Computed values

Task: estimate the r²SCAN+U result for NiAsO3(0001) surface in P-31m.
Answer: E_vac − E_F 5.9 eV

Task: estimate the r2SCAN result for Mg7Ag2 in P-3m1.
Answer: shear modulus 21 GPa and elastic modulus (E) 56 GPa

Task: estimate the r2SCAN result for Sm5Tl2 in C2/c.
Answer: D_calc 9.08 g/cc and total density of states (TDOS) at E_F 0.99 per eV per atom

Task: estimate the r2SCAN result for HfTiZnN in Cmcm.
Answer: atomic volume 14 A^3/atom

Task: estimate the r²SCANh result for CuZn8Al15O32 in R-3m (remark: the magnetic order is undecided).
Answer: largest site-resolved magnetic moment 1.08 μB and magnetic polarization J 0.04 T

Task: estimate the r2SCAN result for Co2GaSn in Fm-3m.
Answer: D_calc 9.50 g/cc, energy relative to the most stable decomposition products 155 meV per atom, cohesive energy 3.83 eV/atom and total density of states (TDOS) at E_F 0.31 per eV per atom

Task: estimate the r²SCAN+rVV10 result for Ag2MgGeTe4(001) surface in I-42m.
Answer: γ_surf 0.3 J/m2

Q: What does RPA, on RPBE's structures give for YHfSn(001) surface in P4/nmm?
A: The E_ads^RPA(CO) is -0.54 eV.